The (100) surface of YbNi2Si2 (space group I4/mmm) (7.8 Å film) was studied in SevenNet-l3i5 (machine-learned potential), where its γ_surf equals 1.22 J/m^2. Within r2SCAN, Au5Cu2Ni2 (space group Imm2) (remark: doubtful: it includes the strain energy of another functional's geometry) is found to have an E_f of 0.05 eV per atom. Within r2SCAN, Pd3Ag2Al (space group C2/m) is found to have a lattice parameter a of 4.199 Å, a length of lattice vector b of 12.56 Å and a unit-cell edge length c of 7.007 Å. TiRuPtAl(110) (space group P4mm) (8.9 Å thick) was studied in r2SCAN+D3(BJ), where its E_vac − EF equals 4.59 eV. Within PBEsol, InAlBP3 (space group P3m1) is found to have an elastic stiffness coefficient c44 of 38.29 GPa, a VRH Poisson's ratio of 0.283, a Vickers hardness predicted by an empirical model of 6.695 GPa, a polycrystalline P-wave velocity of 6.385 km/s, a polycrystalline transverse sound velocity of 3.513 km/s and a θD from elastic constants of 437.5 K. Within PBEsol, PdNi7(11-20) (space group R-3m) (5.0 Å thick) is found to have an E_vac − EF of 4.65 eV. Within PBEsol, a N_C center (next to 5 Hf and 1 Mo) in Hf3MoC4 (space group P-1) (on 1 of 16 sublattice sites) is found to have a substitution energy E_sub of -1.90 eV. Within WC, Zn substituting for Au in LaAuO3 (space group P21/m) (1 in 6) is found to have a total spin moment per cell of 1 Bohr magnetons and a maximum atom-resolved spin moment of 0.230 Bohr magnetons. Within HISS+SOC, SrTeF6(010) (space group C2/m) (9.5 Å thick) is found to have an EA of 2.77 eV. Within r2SCAN, Cu2Pt3Ag4 (space group Imm2) is found to have an electronic density of states near the Fermi level (within about 0.4 eV) of 0.433 states/eV per atom and an energy of mixing ΔE_mix (reference states: Pt5Ag4 and Cu5Ag4, both in space group I4/mmm) of -37.36 meV/atom. A V_Ge^0 center (4-fold site) in Sr2Mg4InGe3 (space group P-4m2) (vs. pure elements, 30 atoms/cell) was studied in PBEsol, where its E_form equals 1.27 eV. Within PBEsol, KNaSmNbO5 (space group P4/nmm) is found to have a lattice parameter a of 5.646 Å, a unit-cell edge length c of 8.241 Å, a density of 4.871 g/cm^3, a mean nearest-neighbour distance of 2.113 Å and a shortest nearest-neighbor distance of 1.845 Å.